Simulation summary

fluorinated m-HfO2(001) with 7.6 bridging F/nm², surface Hf atom (bonded to 4 O and 2 F, and to Cl of the adsorbate; 1.1 Å below the adsorbate-free surface's top heavy atom) beside intact adsorbed ZrCl4, surface coverage 0.95 nm⁻²; HSE06 ΔSCF on r²SCAN+rVV10 geometries (remark: its lab check passed, but had no case like this; one of several forms of this termination; the surface is metastable, as it has a lower form; its calibration, in a metal, may not carry over; less sure for a transition metal in a compound); core-level Hf 4f7/2 binding energy (from the vacuum level of the adsorbate-free surface, calibrated to one measured line) 23.06 eV